Simulation summary

When the (010) surface plane of Cu6 Pd5 Pt1 (No. 65) (thickness t = 12.6 Å) is calculated with DFT (r2SCAN), the average nearest-neighbor distance is 2.567 Å, the extent of the slab's atomic coordinates along the surface normal is 10.52 Å and the smallest interatomic separation is 2.559 Å.
When a (110) thin film of Cr1 Rh4 (parent-cubic {210} orientation, thickness of about 13 Å, with replacement of the outermost rhodium by cobalt) is calculated with DFT (PBEsol), the average nearest-neighbor distance is 2.514 Å, the out-of-plane distance between the outermost atoms is 11.13 Å and the first-neighbor distance from a substitutional site to the film's host atoms is 2.397 Å.
When the (100) surface plane of Al2 As1 In3 P4 (No. 5) (thickness t = 9.1 Å) is calculated with DFT (r2SCAN), the average nearest-neighbor distance is 2.407 Å, the extent of the slab's atomic coordinates along the surface normal is 8.047 Å and the smallest interatomic separation is 2.214 Å.
When the (11-20) surface plane of Cu2 Ni2 Ru1 (No. 166) (thickness t = 8.9 Å) is calculated with DFT (PBEsol), the average nearest-neighbor distance is 2.436 Å, the extent of the slab's atomic coordinates along the surface normal is 7.560 Å and the smallest interatomic separation is 2.401 Å.
When the (100) surface of TiFePt2 (I4/mmm) (3.8 Å film) is calculated with DFT (r2SCAN) (remark: doubtful), the average nearest-neighbor distance is 2.661 Å, the extent of the slab's atomic coordinates along the surface normal is 1.878 Å and the smallest interatomic separation is 2.661 Å.
When a (100) thin film of Mg1 Rh2 Zn2 (around 14 Å in thickness, indices relative to the ordered structure's axes, outermost Zn exchanged for In) is calculated with DFT (PBEsol), the average nearest-neighbor distance is 2.558 Å, the out-of-plane distance between the outermost atoms is 13.45 Å and the first-neighbor distance from a substitutional site to the film's host atoms is 2.638 Å.
When the (010) surface plane of Bi1 Rh1 Sr1 (No. 11) (thickness t = 9.0 Å) is calculated with DFT (r2SCAN), the average nearest-neighbor distance is 2.747 Å, the extent of the slab's atomic coordinates along the surface normal is 7.401 Å and the smallest interatomic separation is 2.608 Å.
We ran DFT (r2SCAN) on the (001) surface plane of Ag8 Al1 (No. 139) (thickness t = 4.1 Å) and found that its average nearest-neighbor distance is 2.774 Å, its extent of the slab's atomic coordinates along the surface normal is 2.084 Å and its smallest interatomic separation is 2.727 Å.
We ran DFT (r2SCAN) on the (110) surface plane of Fe2 Hf3 In1 (No. 123) (thickness t = 12.9 Å) and found that its average nearest-neighbor distance is 2.679 Å, its extent of the slab's atomic coordinates along the surface normal is 11.12 Å and its smallest interatomic separation is 2.470 Å.
We ran DFT (PBEsol) on the (10-10) surface plane of Co1 Pt2 Rh1 (No. 166) (thickness t = 7.8 Å) and found that its average nearest-neighbor distance is 2.553 Å, its extent of the slab's atomic coordinates along the surface normal is 6.983 Å and its smallest interatomic separation is 2.403 Å.
We ran hybrid DFT (HSE06) on the (010) surface plane of N2 O1 Ta1 Y1 (No. 26) (thickness t = 12.2 Å) and found that its average nearest-neighbor distance is 2.020 Å, its extent of the slab's atomic coordinates along the surface normal is 10.65 Å and its smallest interatomic separation is 1.891 Å.
When a (10-10) thin film of Au1 Ca6 Sb2 (around 14 Å in thickness, indices relative to the ordered structure's axes, outermost Ca exchanged for Sr) is calculated with DFT (PBEsol), the average nearest-neighbor distance is 3.105 Å, the out-of-plane distance between the outermost atoms is 12.94 Å and the first-neighbor distance from a substitutional site to the film's host atoms is 3.163 Å.
When the (110) surface plane of Co1 Ga1 Ge1 (No. 216) (thickness t = 7.9 Å) is calculated with DFT (r2SCAN), the average nearest-neighbor distance is 2.382 Å, the extent of the slab's atomic coordinates along the surface normal is 5.914 Å and the smallest interatomic separation is 2.366 Å.
We ran hybrid DFT (HSE06) on the (10-10) surface plane of cesium chlorostannate (No. 164) (thickness t = 6.2 Å) and found that its average nearest-neighbor distance is 2.690 Å, its extent of the slab's atomic coordinates along the surface normal is 3.683 Å and its smallest interatomic separation is 2.424 Å.
We ran DFT (PBEsol) on the (10-10) surface plane of Fe1 Ga3 Mg2 (No. 194) (thickness t = 4.5 Å) and found that its average nearest-neighbor distance is 2.638 Å, its extent of the slab's atomic coordinates along the surface normal is 3.219 Å and its smallest interatomic separation is 2.517 Å.
When the (100) surface plane of Ag3 Cu1 In1 (No. 62) (thickness t = 7.0 Å) is calculated with DFT (r2SCAN), the average nearest-neighbor distance is 2.678 Å, the extent of the slab's atomic coordinates along the surface normal is 6.200 Å and the smallest interatomic separation is 2.422 Å.
When the (110) surface plane of Ni4 Pt5 (No. 139) (thickness t = 11.3 Å) is calculated with DFT (r2SCAN), the average nearest-neighbor distance is 2.597 Å, the extent of the slab's atomic coordinates along the surface normal is 9.387 Å and the smallest interatomic separation is 2.539 Å.
We ran DFT (PBEsol) on a (110) film of ScAuZnAl (about 9 Å thick, with Li for the outermost Zn) and found that its average nearest-neighbor distance is 2.687 Å, its out-of-plane distance between the outermost atoms is 9.194 Å and its first-neighbor distance from a substitutional site to the film's host atoms is 2.739 Å.
When the (11-20) surface plane of Ga4 N1 P3 (No. 156) (thickness t = 5.5 Å) is calculated with DFT (r2SCAN), the average nearest-neighbor distance is 2.160 Å, the extent of the slab's atomic coordinates along the surface normal is 4.264 Å and the smallest interatomic separation is 1.852 Å.
When the (10-11) surface plane of Ca3 Sn1 (No. 194) (thickness t = 8.2 Å) is calculated with DFT (r2SCAN), the average nearest-neighbor distance is 3.300 Å, the extent of the slab's atomic coordinates along the surface normal is 8.475 Å and the smallest interatomic separation is 3.173 Å.
When the (001) surface plane of CrB-type yttrium monosilicide (thickness t = 17.1 Å) is calculated with DFT (r2SCAN), the average nearest-neighbor distance is 2.706 Å, the extent of the slab's atomic coordinates along the surface normal is 15.47 Å and the smallest interatomic separation is 2.404 Å.
We ran DFT (r2SCAN) on the (100) surface plane of Ag2 Al1 B1 O4 (No. 82) (thickness t = 9.6 Å) and found that its average nearest-neighbor distance is 1.694 Å, its extent of the slab's atomic coordinates along the surface normal is 9.318 Å and its smallest interatomic separation is 1.432 Å.
When a (010) thin film of Ni1 Rb2 S2 (around 11 Å in thickness, indices relative to the ordered structure's axes, outermost S exchanged for O) is calculated with DFT (PBEsol), the average nearest-neighbor distance is 2.436 Å, the out-of-plane distance between the outermost atoms is 8.734 Å and the first-neighbor distance from a substitutional site to the film's host atoms is 2.057 Å.
We ran r2SCAN+rVV10 on a 2D sheet of Cr1 Cu2 S4 (No. 121) (layer number N = 1) and found that its average nearest-neighbor distance is 2.160 Å, its out-of-plane distance between the outermost atoms is 2.556 Å and its a is 5.215 Å.
We ran hybrid DFT (HSE06) on the (010) surface plane of Al2 As4 Ba2 Sr1 (No. 12) (thickness t = 4.2 Å) and found that its average nearest-neighbor distance is 2.596 Å, its extent of the slab's atomic coordinates along the surface normal is 4.060 Å and its smallest interatomic separation is 2.303 Å.
When the (101) surface plane of Ir2 Ni1 Sc3 (No. 123) (thickness t = 6.0 Å) is calculated with DFT (r2SCAN), the average nearest-neighbor distance is 2.545 Å, the extent of the slab's atomic coordinates along the surface normal is 5.308 Å and the smallest interatomic separation is 2.289 Å.
We ran DFT (r2SCAN) on the (100) surface plane of C3 Ti2 V1 (No. 139) (thickness t = 6.0 Å) and found that its average nearest-neighbor distance is 1.998 Å, its extent of the slab's atomic coordinates along the surface normal is 4.491 Å and its smallest interatomic separation is 1.935 Å.
When the (101) surface plane of Eu1 Fe2 P2 (No. 139) (thickness t = 10.6 Å) is calculated with DFT (PBEsol), the average nearest-neighbor distance is 2.317 Å, the extent of the slab's atomic coordinates along the surface normal is 9.646 Å and the smallest interatomic separation is 2.118 Å.
When the (11-20) surface plane of Cu1 P1 Sr1 (No. 187) (thickness t = 6.1 Å) is calculated with DFT (r2SCAN), the average nearest-neighbor distance is 2.486 Å, the extent of the slab's atomic coordinates along the surface normal is 4.268 Å and the smallest interatomic separation is 2.229 Å.
We ran DFT (r2SCAN) on the (100) surface of CaY3Zr2N6 (C2/m) (7.1 Å film) and found that its average nearest-neighbor distance is 2.285 Å, its extent of the slab's atomic coordinates along the surface normal is 4.827 Å and its smallest interatomic separation is 2.108 Å.
We ran DFT (r2SCAN) on the (11-20) surface plane of B4 Ca1 Sc1 (No. 191) (thickness t = 9.5 Å) and found that its average nearest-neighbor distance is 1.998 Å, its extent of the slab's atomic coordinates along the surface normal is 8.716 Å and its smallest interatomic separation is 1.582 Å.
We ran DFT (PBEsol) on the (100) surface plane of Al1 In1 S2 (No. 5) (thickness t = 10.0 Å) and found that its average nearest-neighbor distance is 2.396 Å, its extent of the slab's atomic coordinates along the surface normal is 9.137 Å and its smallest interatomic separation is 2.244 Å.